Calculated properties

* W2MoS5Se (space group Cm), free-standing 2D crystal, 2L: r2SCAN+D3(BJ) hole eff. mass (directional harmonic avg.) 1.022 m0
* Pb2MoWO8 (space group I-4): DFT (PBEsol) hole eff. mass (directional harmonic avg.) 1.366 m0, G_Hill 26.06 GPa, modulus of elasticity (Hill average) 70.03 GPa, ω_max(Γ) of the simulation cell 895.9 1/cm, excess enthalpy over a mechanical mixture of I41/a PbWO4 and I41/a PbMoO4 0.192 meV atom⁻¹, Voigt-Reuss-Hill Poisson ratio ν_VRH 0.344
* Al5InP2As3Sb (space group P1): r2SCAN meta-GGA hole eff. mass (directional harmonic avg.) 0.317 m0, excess enthalpy over a mechanical mixture of Cm Al6P2As3Sb and Cm In6P2As3Sb -3.649 meV atom⁻¹
* Al3InAs2Sb2 (space group Fmm2): DFT (PBE) hole eff. mass (directional harmonic avg.) 0.115 m0, excess enthalpy over a mechanical mixture of P-4m2 In2AsSb and P-4m2 Al2AsSb 5.518 meV atom⁻¹